DFT results

formula; symmetry; case; method; remark; result; lab value
RbHS; Cmcm; biaxially strained by -2% in the (001) plane; DFT-PBEsol; -; calculated smallest direct gap 2.930 eV; -
SnGe3O4; P1; -; r²SCAN+rVV10; -; lowest optical phonon at the zone centre (negative if imaginary) 96.90 cm⁻¹; -
Y2O2S; C2/c; -; DFT-PBEsol; -; "lowest optical phonon at the zone centre (negative if imaginary) 82.69 cm⁻¹; mean electronic relative permittivity 5.358; long-wavelength refractive index (mean over directions) 2.315"; Y2O2S (P-3m1): refractive index 2.15
ordered Mg0.75Zn0.25O; P3m1; biaxially strained by +1.5% in the (0001) plane; DFT-PBEsol; -; volume 12.1 Å³ per atom; -
ordered Ga0.25Al0.75N; P3m1; [0001] axis strained uniaxially by +0.75%; DFT (r2SCAN); -; mean transverse strain -0.141 %; -
Nb3Rh; Fm-3m; -; PET-OMAD-S (machine-learned potential); -; "shear modulus (Hill average) 72.14 GPa; Young's modulus (Hill average) 192.3 GPa; energy relative to the Pm-3n structure 58.45 meV/atom; Poisson's ratio (Hill average) 0.333; longitudinal speed of sound in a polycrystal 5.464 km/s; transverse speed of sound in a polycrystal 2.733 km/s"; -
W3FeV4; Im-3m; +5.4% shear, axes [110] and [001]; r²SCAN+rVV10; -; density of states within about 0.2 eV of the Fermi level 0.476 states/eV per atom; -
VNb4C2N3; P-6m2; -; MACE-MPA-0 (machine-learned potential); -; formation energy -0.69 eV per atom; -
K2SCl4; I4/mmm; -; DFT-PBEsol; -; bulk modulus 13 GPa; -
Cu7Ge; Fm-3m; -; vdW-DF3-opt1; -; formation energy 0.00 eV per atom; -
CoAlLi2O4; P2/m; -; PET-OMat-S (machine-learned potential); without LO-TO splitting; highest zone-center phonon frequency 633 cm⁻¹; -
AgAuTi4; P4/mmm; -; hybrid DFT (HSE06); -; density of states within about 0.2 eV of the Fermi level 0.325 states/eV per atom; -
Ag2BeGeTe3Se; P1; -; DFT-PBEsol; without LO-TO splitting; highest zone-center phonon frequency 474 cm⁻¹; -
Rb4H2ClBr; P2/m; under an applied pressure of 6 GPa; hybrid DFT (HSE06); -; volume 25.5 Å³ per atom; -
ordered Ba0.5Ca0.5AgSn; Imm2; -2.25% biaxial strain in (100), no Poisson relaxation; DFT (r2SCAN); -; lowest optical phonon at the zone centre (negative if imaginary) 51.81 cm⁻¹; -
Sn3In5Au2; P1; -; hybrid DFT (HSE06); -; volume 24.9 Å³ per atom; -